DFT results

gas-phase dissociative electron attachment e⁻ + AlMe2I → AlMeI + CH3⁻ / B2GP-PLYP-D3(BJ)//ωB97X-D3(BJ) (remark: not checked against measurements) / thermochemical onset at 0 K 3.44 eV
gas-phase dissociative ionization e⁻ + CuCp(CO) → Cu(CO)⁺ + Cp + 2 e⁻ / PBE0-D3(BJ)//ωB97X-D3(BJ) (remark: not checked against measurements) / thermochemical onset at 0 K 10.43 eV
the gas-phase dissociative electron attachment e⁻ + SiH3(OiPr) → SiH2(OiPr) + H⁻ / B2GP-PLYP-D3(BJ)//ωB97X-D3(BJ) (remark: not checked against measurements) / thermochemical onset at 0 K 3.32 eV
dissociative attachment of a free electron to SbH₂(NCO) (gas phase, products SbH(NCO)⁻ and H) / CCSD(T)//ωB97X-D3(BJ) (remark: not checked against measurements) / thermochemical onset at 0 K 0.87 eV